Simulation summary

According to ωB97M-V//r2SCAN+rVV10, the etch step (*O)2Si(OH)2 + HF(g) → (*O)2SiF(OH) + H2O(g) (HF replacing OH, with a neighbouring group of the surface as the proton's relay) on amorphous SiO2 slab with an areal density of 4.1 OH per nm² (initial Si site coordination: 4 O at 1.60/1.63/1.64/1.64 Å, A_cell = 1.45 nm²) (remark: not checked against measurements; one patch of a glass that a learned potential made; one site of one small amorphous model; the surface is metastable, as it has a lower form) has an adsorption energy before reaction (negative if bound) of -0.70 eV, a reaction energy from the separated reactants to the separated products of -0.08 eV, an energy of the separated products relative to the separated reactants, at the most favourable site found of -0.29 eV and a ΔE_rxn (separated reactants → adsorbed products, before desorption) of -0.36 eV.
According to r2SCAN+rVV10, the reaction Si3H8(g) → SiH(SiH3)2* + H* (dissociative adsorption) at two bonded surface atoms (bare Ge and bare Ge) on otherwise H-passivated Ge(110) surface (periodic surface cell, 1.36 nm²) (remark: not checked against measurements) has an adsorption energy before reaction (negative if bound) of -0.54 eV and a reaction energy from separated reactants to product of -1.84 eV.